Computed values

formula & symmetry & method & result \\
\hline
La1 S3 Tb1 & #62 & r²SCAN shifted to the HSE06 gap & na(589 nm) 2.80; refractive index n along [010] at λ = 589 nm 2.82; index of refraction for c-polarized light (589 nm) 2.85 \\
Br2 H2 O2 Pb1 Sr1 & #8 & r²SCAN shifted to the HSE06 gap + SOC & principal refractive index at 589 nm (axis nearly normal to the ab plane) 1.96; refractive index n along [010] at λ = 589 nm 2.02; RI at 589 nm (vibration direction 7° from a) 2.09 \\
I1 La3 O8 & #63 & r²SCAN shifted to the HSE06 gap & na(589 nm) 2.03; refractive index n along [010] at λ = 589 nm 2.02; index of refraction for c-polarized light (589 nm) 2.03 \\
KPb2P5O15 & Pc & r²SCAN shifted to the HSE06 gap & na(589 nm) 1.72; refractive index n along [010] at λ = 589 nm 1.73; refractive index n for 589 nm light polarised normal to (001) 1.73 \\
Cr1 Ge1 O6 Pd1 & #102 & r²SCAN shifted to the HSE06 gap & no(589 nm) 3.17; index of refraction for c-polarized light (589 nm) 3.62 \\
Ag2 As2 Cs3 K1 & #6 & r²SCAN+rVV10 shifted to the HSE06 gap & RI at 589 nm (vibration direction 34° from a) 2.68; index of refraction at 589 nm for light polarized 51° from the c-axis 3.37; refractive index n along [010] at λ = 589 nm 3.66 \\
C40H24N2Ni2O10 & #2 & r²SCAN+rVV10 shifted to the HSE06 gap & index of refraction at 589 nm for light polarized almost perpendicular to the ac-plane 1.62; RI at 589 nm (vibration direction 34° from a) 1.80; index of refraction at 589 nm for light polarized 45° from the c-axis 1.89 \\
Na2ThSnTe4 & P2/m & r²SCAN+rVV10 shifted to the HSE06 gap & n(589 nm) nearly ⊥ bc 3.13; refractive index n along [010] at λ = 589 nm 3.94; index of refraction at 589 nm for light polarized 4° from the c-axis 4.28 \\
Mo1 S4 Ta1 & #35 & r²SCAN+rVV10 shifted to the HSE06 gap & na(589 nm) 3.31; refractive index n along [010] at λ = 589 nm 2.42; index of refraction for c-polarized light (589 nm) 3.01 \\
Ba1 N2 Ta1 & #64 & r²SCAN shifted to the HSE06 gap & na(589 nm) 2.31; refractive index n along [010] at λ = 589 nm 2.45; index of refraction for c-polarized light (589 nm) 0.92 \\
MgB3O3(OH)5·5H2O & P-1 & r²SCAN+rVV10 shifted to the HSE06 gap & RI at 589 nm (vibration direction 24° from a) 1.50; index of refraction at 589 nm for light polarized 32° from the c-axis 1.52; index of refraction at 589 nm for light polarized almost perpendicular to the ac-plane 1.53 \\
C12H12N6O4 & P-1 & r²SCAN+rVV10 shifted to the HSE06 gap & RI at 589 nm (vibration direction 47° from a) 1.50; index of refraction at 589 nm for light polarized 38° from the c-axis 1.77; RI at 589 nm (vibration direction 49° from a) 2.11 \\